According to r²SCAN, LaYAl2O6 (I-42m) has a mean electron mass of 0.62 m_e.

According to vdW-DF-C09, Ruddlesden–Popper Li₂SrNb₂O₇ (I4/mmm) ((001)-plane biaxial strain: +3%) has a mean electron mass of 0.42 m_e.